DFT results

Br-Ge(100) surface (2×1, 1 Br on each dimer atom), etch step (*Ge)GeBr3 + HCl(g) → *GeH + GeBr3Cl(g) (HCl breaking the last Ge-Ge back bond; once the site has reacted with 2 Br2), 1.28 nm² surface cell / r²SCAN+rVV10 (remark: includes the strain of a crowded layer; its k-points omit Γ, so the gap may be too wide; may include the relief of strain in an etched pit; other bonds change too) / position of the slab's highest occupied electronic level after the step and loss of any gaseous product (vacuum level set to zero) -6.10 eV / vacuum-referenced energy of the slab's lowest unoccupied state after reaction and desorption of any volatile product -4.71 eV
α-cristobalite SiO$_{2}$(101) at a hydroxyl coverage of 4.9 nm⁻² (one OH per silanol Si), reaction O-Si(NMe2)3* + NH3 → O-Si(NH2)(NMe2)2* + HNMe2 (co-reactant's ligand exchange; following O-H* + Si(NMe2)4 → O-Si(NMe2)3* + HNMe2; the grafted Si is bonded to one O of the surface), 1.63 nm² supercell / r²SCAN+rVV10 / vacuum-referenced highest occupied level of the unreacted slab -5.37 eV / E$_{LUMO}$ of the slab vs. vacuum (before the step) -0.88 eV / outward dipole change Δμ per cell (TS − initial surface) 0.46 e Å
H-Si(100) surface (2×1, 1 H on each dimer atom), etch step Br2(g) → Br (on a further Si and a further Si) + Br (on a further Si), with the surface's Si-Si parted (the first reaction of Br2 near the Si-Si back bond of (*Si)2SiBr2; once the site has reacted with 1 HBr), 1.18 nm² surface cell / r²SCAN+rVV10 (remark: its k-points omit Γ, so the gap may be too wide) / vacuum-aligned HOMO level of the starting slab -5.41 eV / energy of the lowest unoccupied state of the initial slab, referenced to vacuum -3.68 eV